DFT results

r2SCAN run on monoclinic hafnium oxide (space group P21/c), pair made of substitutional Ba on the Hf site and substitutional Si on the Hf site, in the q = -2 charge state (remark: such values missed their lab check) finished: initial-state O 1s core-level binding energy shift relative to the pristine crystal for an atom 1.1 Å from the defect center = -0.95 eV, initial-state O 1s core-level binding energy shift relative to the pristine crystal for an atom 1.9 Å from the defect center = -0.05 eV, initial-state O 1s core-level binding energy shift relative to the pristine crystal for an atom 2.2 Å from the defect center = 0.17 eV, initial-state O 1s core-level binding energy shift relative to the pristine crystal for an atom 2.7 Å from the defect center = -0.71 eV, O 1s binding energy shift from the defect-free crystal in the initial-state approximation, for one atom 3.2 Å from the defect centre (lower value of 2 site types at this distance) = -0.65 eV, initial-state O 1s core-level shift (CLS, binding-energy scale) from pristine bulk for one atom in the shell 3.2 Å from the defect center, higher in value of the shell's 2 site classes = -0.24 eV